Simulation summary

Q: What does r2SCAN+rVV10 with HSE06 band edges give for Cu<sub>3</sub>TaSe<sub>4</sub> (100)/Bi<sub>2</sub>TeO<sub>6</sub> (010)?
A: The valence band offset ΔE<sub>v</sub> (positive if lower in the substrate) is 1.50 eV and the conduction band offset ΔE<sub>c</sub> (positive if lower in the substrate) is 0.925 eV.

Task: estimate the r2SCAN+rVV10 result for trigonal SiO<sub>2</sub> (10-10) with a Mo (110) overlayer.
Answer: minimum atom–atom distance between film and substrate 2.10 Å